{"formula": "gas-phase dissociative electron attachment e⁻ + Ni(MeCp)H → NiH + MeCp⁻", "xc": "B2GP-PLYP-D3(BJ)//ωB97X-D3(BJ)", "remark": "not checked against measurements; spin-contaminated", "thermochemical threshold at 0 K [eV]": 1.42}
{"formula": "gas-phase dissociative electron attachment e⁻ + ReMe → Re + CH3⁻", "xc": "r2SCAN-D4//ωB97X-D3(BJ)", "remark": "not checked against measurements", "thermochemical threshold at 0 K [eV]": 2.34}
{"formula": "the gas-phase dissociative ionization e⁻ + PH2(tBu) → PH(tBu) + H⁺ + 2 e⁻", "xc": "r2SCAN-D4//ωB97X-D3(BJ)", "remark": "not checked against measurements", "thermochemical threshold at 0 K [eV]": 16.92}
{"formula": "the gas-phase dissociative electron attachment e⁻ + TaCl4Br → TaCl3Br + Cl⁻", "xc": "ωB97M-V//ωB97X-D3(BJ)", "remark": "not checked against measurements", "thermochemical threshold at 0 K [eV]": -0.09}